Computed values

Crystal & Space group & Theory & Calculated band gap including spin-orbit coupling [eV] \\
\hline
Ba2MgIr4Ge4 & Cmcm & r2SCAN & 0.00 \\
Hf4 In5 Mg1 & P4/mmm, tetragonal & r2SCAN & 0.00 \\